DFT results

We ran r2SCAN on interstitial H in a stack of monoclinic HfO2(010) between TiN(001) electrodes (1.7 Å from the electrode's outer plane at interface 1, 9.4×10¹³ per cm²) (remark: one site in one model; includes another atom's leaving its site; includes a wider rearrangement of the stack; not checked against measurements) and found that its formation energy at the Fermi energy of the electrode, using the H₂ molecule as the chemical potential reference is -1.43 eV.